Simulation summary

Formula & Symmetry & Method & Total DOS at the Fermi energy calculated with SOC [per eV per atom] \\
\hline
C3 Ga3 W2 Zr4 & C2/c & r2SCAN & 0.30 \\